Computed values

Q: What does LDA give for Mn2SbCl (P-6m2)?
A: The calculated smallest valence-to-conduction band gap at the same k-point is 0.494 eV.

Q: What does LDA give for trigonal Mo₂S₃Se (P3m1) (+3% [1-100] uniaxial strain)?
A: The calculated smallest valence-to-conduction band gap at the same k-point is 1.188 eV.